With r2SCAN, we obtain for Mo2C [P-31m] a mean atomic volume of 12.4 Å3/atom.

With HSE06, we obtain for the (11-20) surface plane of trigonal RbLiSnCl6 [P312] (6.5 Å slab) an average nearest-neighbor distance of 2.476 angstrom, a film thickness t from the outermost nuclear positions of 7.440 angstrom and a minimum interatomic distance of 2.342 angstrom.

Calculations on Pb replacing Sn (Pb_{Sn}) in tetragonal MgCu2SnTe4 [I-42m] (on 1 of 4 sublattice sites) with r2SCAN yield a lattice constant a of 6.247 angstrom, a c of 12.39 angstrom, a ⟨d_NN⟩ (dopant site, 4-fold coordination) of 2.909 angstrom and a relative variation of the volume per atom of 0.739 %.

With r2SCAN, we obtain for Lu replacing Ca (Lu_{Ca}) in triclinic CaGe2O5 [P-1] (on 1 of 4 sublattice sites) a lattice constant a of 5.385 angstrom, a length of lattice vector b of 5.612 angstrom, a c of 6.906 angstrom, a ⟨d_NN⟩ (dopant site, 8-fold coordination) of 2.388 angstrom and a relative variation of the volume per atom of 0.938 %.

Calculations on Ir replacing Sn (Ir_{Sn}) in orthorhombic dicalcium stannate [Pbam] (on 1 of 4 sublattice sites) with r²SCAN+D3(BJ)-ATM yield a net μ_spin per cell of 1 μB and a maximum spin magnetic moment on a single atom of 0.567 μB.

With DD-r²SCANH, we obtain for Mn substituting for Ga in hexagonal YGaO3 [P63cm] (1 in 6) a theoretical widest gap in the density of states around E_F of 4.707 eV, a theoretical occupied-unoccupied gap of 4.707 eV, a net μ_spin per cell of 4 μB and a maximum spin magnetic moment on a single atom of 3.486 μB.

Calculations on a neutral Sn self-interstitial (Sn_{i}) in tetragonal La2Rh4CuSn3 [P-4m2] (pure-element reservoirs, 30-atom supercell) with r²SCAN+SOC (remark: doubtful: it includes the strain energy of another functional's geometry) yield a defect formation energy of 0.07 eV.

Calculations on Sb replacing Te (Sb_{Te}) in tetragonal ZrOTe [P4/nmm] (on 1 of 8 sublattice sites) with HSE06+D3(BJ) (remark: doubtful: it includes the strain energy of another functional's geometry) yield a substitution energy of 1.68 eV.

With r2SCAN, we obtain for a (0001) film of V2Ru (about 13 Å thick ({111} on the underlying cubic axes), with Cr for the outermost V) a work function Φ of 4.44 eV.

Calculations on a neutral vacant Ni site (Va_{Ni}) (next to 8 Ni and 4 Ti) in tetragonal TiNi5Cu2 [I4/mmm] (32-atom host supercell) with r2SCAN yield a mean density of states in a window of roughly ±0.4 eV centred on E_F of 0.802 states/eV per atom.

With PBEsol, we obtain for a neutral vacant O site (Va_{O}) (site 3 of 3) in orthorhombic NaSrTa2O6 [Cmmm] (30-atom host supercell) (remark: doubtful: a label or description may not fit the structure that was computed) a mean density of states in a window of roughly ±0.4 eV centred on E_F of 0.214 states/eV per atom.

Calculations on Ca2Pt3PdAl4 [P-4m2] with r²SCAN+D3(BJ) yield a mean density of states in a window of roughly ±0.4 eV centred on E_F of 0.458 states/eV per atom.

Calculations on Zn replacing Ti (Zn_{Ti}) in P-Ti3AlC (on 1 of 24 sublattice sites) with HSE06 yield a mean density of states in a window of roughly ±0.4 eV centred on E_F of 0.431 states/eV per atom.

Calculations on the (0001) surface plane of rhombohedral Ni3Ge2 [R-3m] (6.1 Å slab) with PBEsol yield a surface energy per unit area of 1.53 J/m².

With r²SCAN+D3(BJ), we obtain for a sheet of monoclinic PdBr3 [C2/m] (2L) (remark: doubtful: the cells may differ in a second way, such as a distortion that only some of them made, so their differences needn't come from the stated change) a cleavage energy E_cl of 0.27 J/m².

Calculations on orthorhombic RbAuS2 [Cmcm] with PBEsol yield a bulk modulus B_0 of 18 GPa.

Calculations on monoclinic HfZr2Cr2N5 [C2/m] with PBEsol yield a mean atomic volume of 10.6 Å3/atom.

Calculations on a neutral Rh vacancy in MgRh4Ge6 [I-42m] (33-atom cell) with HSE06 yield a mean density of states in a window of roughly ±0.4 eV centred on E_F of 0.218 states/eV per atom.

Calculations on scheelite zirconium orthogermanate with rSCAN (remark: doubtful: it includes the strain energy of another functional's geometry) yield a ΔH_f of -2.82 eV per atom.

With LDA, we obtain for the (110) surface plane of orthorhombic RbInPo [Cmcm] (8.9 Å slab) a surface energy per unit area of 0.45 J/m².

With PBEsol, we obtain for Rh substituting for Ir in D019 WIr3 [P63/mmc] (1 in 18) a mean density of states in a window of roughly ±0.4 eV centred on E_F of 0.561 states/eV per atom.

Calculations on Cd replacing Pd (Cd_{Pd}) in hexagonal PdCu6Zn [P-6m2] (on 1 of 6 sublattice sites) with r2SCAN yield a mean density of states in a window of roughly ±0.4 eV centred on E_F of 0.310 states/eV per atom.

With BEEF-vdW, we obtain for Cu2In [Cmcm] a mean density of states in a window of roughly ±0.2 eV centred on E_F of 0.280 states/eV per atom.

With rSCAN, we obtain for C replacing B (C_{B}) in cubic CsB3H3 [Fm-3m] (on 1 of 24 sublattice sites) (remark: doubtful: it includes the strain energy of another functional's geometry) a substitution energy of 2.89 eV.

Calculations on Hf replacing Sc (Hf_{Sc}) in monoclinic Li2YScSe4 [P2/m] (on 1 of 4 sublattice sites) with r2SCAN yield a theoretical widest gap in the density of states around E_F of 1.631 eV and a theoretical occupied-unoccupied gap of 0.000 eV.

With LDA, we obtain for a (110) film of CoPt5 (t_film ≈ 8 Å, surface ∥ parent {100}_cubic, outermost Co → Fe) a magnetization M of 0.53 μB/atom.

With LDA, we obtain for vanadium replacing Ti in tetragonal Ag2CuTiS4 [I-42m] (on 1 of 4 sublattice sites) a mean density of states in a window of roughly ±0.4 eV centred on E_F of 0.479 states/eV per atom.

Calculations on Cd3SnAt8 [Pm] with HSE06 yield a harmonic average of the effective mass of holes over crystal directions of 0.955 m_e.

With HSE06+D3, we obtain for a sheet of trigonal arsenic(III) selenide [P-3m1] (1-layer) an effective mass of electrons of 0.11 m_e.

With MEAM (force field), we obtain for the (100) surface plane of tetragonal Ni4Cu5 [I4/mmm] (11.2 Å slab) a surface energy per unit area of 1.59 J/m².

Calculations on a neutral Ba vacancy (next to 6 S) in Ba3OS2 [P-3m1] (24-atom cell) with HSE06 yield a theoretical widest gap in the density of states around E_F of 2.711 eV, a theoretical occupied-unoccupied gap of 0.000 eV, a net μ_spin per cell of 2 μB and a maximum spin magnetic moment on a single atom of 0.277 μB.

Calculations on the (101) surface plane of tetragonal tungsten digermanide [I4/mmm] (12.3 Å slab) with LDA (remark: doubtful: it includes the strain energy of another functional's geometry) yield a surface energy per unit area of 1.82 J/m².